We ran rVV10 on a free-standing 2D crystal of HfTi$_2$Te$_6$ (P$\bar{3}$1m) (layer number N = 1) and found that its heat of formation is -0.6 eV per atom.

We ran DFT-LDA on YAlSi(110) surface (I4$_1$md) (slab thickness = 7.2 Å) and found that its average DOS within approximately ±0.2 eV of the Fermi level is 0.453 states/eV per atom.

When a neutral O vacancy (4-fold site) in Sr2Sc2O5 (C2/m) (36-atom cell) is calculated with HSE06 hybrid DFT, the theoretical largest E$_g$ near the Fermi energy is 3.328 eV and the theoretical E$_{LUMO}$ − E$_{HOMO}$ is 1.672 eV.

We ran DFT (PBEsol) on AcOH(10$\bar{1}$0) surface (R$\bar{3}$m) (slab thickness = 6.0 Å) and found that its ionisation energy is 3.9 eV.

We ran DFT-LDA on Cs2TeCl4Br2 (I4/mmm) (remark: doubtful: it includes the strain energy of another functional's geometry) and found that its heat of formation is -1.5 eV per atom.

When Zr$_2$FeIn(110) surface (P4/mmm) (slab thickness = 6.7 Å) is calculated with HSE06 hybrid DFT (remark: doubtful: it includes the strain energy of another functional's geometry), the surface formation energy is 1.5 J m-2.

When Na$_3$Ba$_3$As$_2$Bi(10$\bar{1}$0) surface (P$\bar{6}$2m) (slab thickness = 14.2 Å) is calculated with DFT (PBEsol), the conduction band minimum below the vacuum level is 1.8 eV.

When an arsenic dopant on a phosphorus site (As$_{\mathrm{P}}$) in LaIrCoP$_2$ (I$\bar{4}$m2) (doped with 10% arsenic) is calculated with TM, the average DOS within approximately ±0.4 eV of the Fermi level is 0.647 states/eV per atom.

We ran DFT (PBEsol) on Cs$_2$GeCl$_5$Br(100) surface (I4mm) (slab thickness = 3.7 Å) and found that its ionisation energy is 6.5 eV.

When Sr$_2$CaPt$_7$Si$_2$ (C2/m) is calculated with DFT (PBEsol), the average DOS within approximately ±0.4 eV of the Fermi level is 0.353 states/eV per atom.

We ran HSE12s on the (10-10) surface of Au2Ag7 (P-62m) (20.6 Å film) (remark: doubtful: it includes the strain energy of another functional's geometry) and found that its surface formation energy is 0.7 J m-2.

We ran r2SCAN meta-GGA on a cadmium dopant on a zinc site (Cd$_{\mathrm{Zn}}$) in Rh$_4$ZnGe$_2$ (P4/mmm) (1/4 substitution) and found that its substitutional energy is 1.5 eV.

When a strontium dopant on a potassium site (Sr$_{\mathrm{K}}$) in KReO$_4$ (C2/c) (1/4 substitution) is calculated with TASK, the theoretical largest E$_g$ near the Fermi energy is 4.268 eV and the theoretical E$_{LUMO}$ − E$_{HOMO}$ is 0.000 eV.

We ran DFT (PBEsol) on TiRuRhZn (P4mm) and found that its bulk modulus B$_0$ is 215 GPa.

When Ag$_9$Cu(110) surface (Pmmm) (slab thickness = 9.3 Å) is calculated with DFT (PBEsol), the surface formation energy is 1.1 J m-2.

We ran r²SCAN+rVV10 on ScNbSi (P4/nmm) and found that its average DOS within approximately ±0.2 eV of the Fermi level is 0.924 states/eV per atom.

When ScRuIn (P$\bar{6}$2m) is calculated with DFT (PBEsol) (remark: without LO-TO splitting), the ω$_{max}$(Γ) is 239 cm⁻¹.

We ran DFT (PBEsol) on Fe$_4$Pt$_3$Ni(110) surface (P4/mmm) (slab thickness = 3.8 Å) and found that its WF is 5.0 eV.

When a neutral gold vacancy (V$_{\mathrm{Au}}$) (14-fold site) in Mg$_2$Au$_4$CuSn (R$\bar{3}$m) (32-atom cell, μ$_i$ = μ$_i$(pure element)) is calculated with PET-OMat-S (machine-learned potential), the ΔE$_f$ is 0.4 eV.

When the (010) surface of MgPd6Zn5 (Cmmm) (6.1 Å film) is calculated with r²SCAN+D3(BJ), the surface formation energy is 1.9 J m-2.

When Pd5Ag4 (I4/mmm) is calculated with DFT (PBEsol) (remark: without LO-TO splitting), the ω$_{max}$(Γ) is 188 cm⁻¹.

When K$_2$SbBr$_5$ (C2) is calculated with DFT (PBEsol), the minimum optical phonon frequency ω$_{min}$ at the Γ point (imaginary modes negative) is 11.24 cm⁻¹.

We ran r2SCAN meta-GGA on ordered Mo$_{0.5}$W$_{1.5}$Sb$_3$ (Cm) and found that its heat of formation is 0.2 eV per atom.

We ran HISS on Co$_2$Au$_{10}$InSn$_3$ (Cm) and found that its magnetic moment is 0.2 Bohr magnetons per atom.